DFT results

## rutile GeO2 (P42/mnm) with a 4.17% Mo fraction on the Ge sublattice (1.5×10²¹ cm⁻³), periodic neutral impurities, r2SCAN lattice of the undoped host, spin-orbit coupling neglected
LAK on r2SCAN geometries results
remark: not checked against measurements
calculated average energy of the lowest majority-spin Mo d gap state above the VB edge: 0.91 eV
calculated bottom of the lowest majority-spin Mo d level in the gap (above the valence band edge): 0.90 eV
calculated lowest majority-spin Mo d defect level in the band gap, top relative to the VBM: 0.92 eV
filling of the lowest majority-spin Mo d level in the gap: 100 %
share on Mo of the lowest majority-spin Mo d level in the gap: 79 %